Simulation summary

At the r²SCAN molecular dynamics level, the recoil ejection of Mo from the surface of (110) surface of molybdenum, initially bare, with 1.2 nitrogen atoms added per square nanometer (single MD trajectory, 9.643 eV outward normal recoil of Mo (10 Mo-Mo, 1 Mo-N surface bonds, depth 1.10 Å below the top atom), cell area 0.84 nm², 0 K) shows a vertical rise Δz of Mo at 109.72 fs of 3.55 Å, a vertical rise Δz of Mo at 137.79 fs of 4.02 Å, a vertical rise Δz of Mo at 177.09 fs of 4.51 Å and a vertical rise Δz of Mo at 233.23 fs of 5.02 Å. At the r2SCAN level, a defect pair of the O vacancy and a Si-for-In substitution in bixbyite diindium trioxide (Ia-3) (charge +3, C1 symmetry, local vibrational mode: the 4th highest of 4, mainly a stretch of O-Si) (remark: its lab check passed, but had no case like this) shows a ²⁸Si→³⁰Si isotope shift of the harmonic frequency for the defect's Si atom of -6.7 cm⁻¹ and a harmonic wavenumber shift Δν for ¹⁸O-for-¹⁶O substitution at one oxygen atom 1.69 Å from the defect's silicon of -19.8 cm⁻¹. At the r2SCAN level, N trapped at a vacancy of Si in VSi2 (P6222) (N next to 1 Si and 3 V, including the vacancy's formation, N taken from NH3 with release of H2, removed Si referred to the pure element) (remark: not checked against measurements) shows an energy of solution ΔE_sol (ZPE not included) of 3.56 eV and a solution energy E_sol including zero-point energy of 3.13 eV. According to r²SCAN on r²SCAN+rVV10 geometries, a surface O atom (bonded to 4 Zn; 1.6 Å below the adsorbate-free surface's top heavy atom) beside reacted HCl (split into Cl (on Zn) and H (on O)) on ZnO(10-10) (wurtzite), fluorinated, 11.9 F per square nanometre (at a coverage of 0.75/nm²) (remark: the surface is metastable, as it has a lower form; other products may be lower) has a Bader charge on O in the ground state of -1.24 e and an O Bader charge (core-hole state, incl. hole charge) of -0.78 e. According to optB88-vdW//rev-vdW-DF2, BH2 on Cl-precovered Rh(211) (5.6 Cl/nm²) (lateral cell area: 1.07 nm²) (remark: the same calculation in rev-vdW-DF2 missed its lab check on clean surfaces) has a formation energy relative to BH3(g) and H2(g) of -1.56 eV and a ΔΔE_ads vs. clean surface (positive = weaker binding) of 0.77 eV. At the PBEsol level, the band of the antisymmetric C-H stretch of CH2 bonded to two C (mixed with the symmetric C-H stretch of CH3 bonded to C; one mode per cell) at the reacting site after the step O-H* + Ru(EtCp)2 → O-Ru(EtCp)* + EtCpH on hydroxylated α-Al2O3(0001), with 15.3 bridging OH per nm² (1.4 nm² cell) (remark: the product may have lower forms) shows a mean internuclear distance r of the bonds taking part in the stretch of 1.109 Å. According to r²SCAN+rVV10, a wurtzite Al0.67Sc0.33N(0001) capacitor with short-circuited Mo(110) electrodes (8 cation planes thick, ordered alloy with zigzag chains of the rarer cation, bcc Mo strained to fit the film, single domain, with 1/3 F added for each outermost cation at its top interface, polarized away from the top interface, planes counted from the interface that the polarization points away from) (remark: not checked against measurements; an interface reacted) has an out-of-plane polar shift between the cation and anion sublattices at cation layer 7 of 0.51 Å and an out-of-plane polar shift between the cation and anion sublattices at cation layer 8 of 0.54 Å. At the PBEsol ΔSCF on HSE06 geometries level, an O atom (bonded to 1 H at 1.05 Å, 1 Ga at 1.87 Å and 1 In at 2.14 Å; bonded to the added H; 5.9 Å into the amorphous In3GaZn2O8 from the interface) at interstitial H (charge +1; 6.2 Å into the amorphous In3GaZn2O8 from the interface) in a stack of amorphous HfO2/amorphous In3GaZn2O8 heterostructure (remark: atoms' shifts narrowly missed their lab check; one small model of the interface) shows a ΔBE(O 1s) vs. the interior mean of defect-free amorphous In3GaZn2O8 of 1.19 eV, an oxygen 1s chemical shift excluding final-state screening, referred to the average photoemission line inside the amorphous In3GaZn2O8 film without the defect of 0.69 eV and a final-state relaxation component of the oxygen 1s photoemission shift from the average line inside the amorphous In3GaZn2O8 before the defect is introduced of 0.50 eV. At the r2SCAN level, La on Ta's site in amorphous Ru37Ta37N26 (mean over sites) (remark: not checked against measurements; a learned potential made the glass; some hops don't start from their lowest state; only 1 site gave a value; sites were chosen for an easy hop of the host's atom) shows a dopant–vacancy pair binding energy, adjacent Ta vacancy, positive if attractive of 0.27 eV, a ΔE‡ for the hop into a neighboring Ta vacancy of 0.22 eV and a ΔE_a vs Ta self-diffusion, vacancy hop (barrier difference − binding) of -1.52 eV. At the PBE0-D3(BJ)//ωB97X-D3(BJ) level, the precursor complex in the gas-phase ligand metathesis of NbI5 with Al(C2H5)3 giving Nb(C2H5)I4 and Al(C2H5)2I (total electron spin 0) (remark: not checked against measurements) shows an enthalpy change from the free reactants at 298 K of -46.7 kJ mol⁻¹. At the RPBE//rev-vdW-DF2 level, decomposition of SiI3N(C(CH3)(NCH(CH3)2))(CH(CH3)2)* to iPr-amd* and SiI3* on the Ni/Si termination of NiSi(010) (b < a < c axis convention) (iPr-amd: N,N'-diisopropylacetamidinate) (remark: not checked against measurements; the surface itself rearranges; a lower, chelated state may have been missed; an adsorbate has partly split; may include a sideways shift of the top layer, which this method favours) shows a reaction energy at infinite separation of the adsorbed species of -1.34 eV. At the LDA level, polar orthorhombic ZrO2 with Ce substituting for 12.5% of the cations (-2% biaxially strained (001) film, disorder represented by a single Zr28Ce4O64 SQS, concerted polarization flip via Pbcm as the oxygens pass between cations from one side of their plane to the other) (remark: not checked against measurements) shows a total energy change on polarization reversal with the dopant configuration frozen of 0.0 meV per formula unit and a spontaneous polarisation along c, taken as half the switched charge of 73.1 μC cm⁻².